Computed values

Q: What does HSE12 give for Zr2PtSi2(1 0 0) surface [Immm] (t_film = 5.7 Å)?
A: The E_vac − EF is 4.10 eV.

Q: What does HSE give for a neutral nickel vacancy (site 1 of 3) in Y2Ni4CuAs3 [P-4m2] (relative to the pure elements, supercell of 30 atoms) (remark: doubtful: it includes the strain energy of another functional's geometry)?
A: The formation energy E_f is 0.83 eV.